Simulation summary

Al8As7Sb (space group Pm) by r2SCAN (remark: doubtful) → electron effective mass 0.31 m₀
ordered Sn₀.₇₅Si₀.₂₅O₂ (space group #3), under uniaxial strain of +3% in the [100] direction by HSE06@PBE → calculated minimum direct band gap 3.333 eV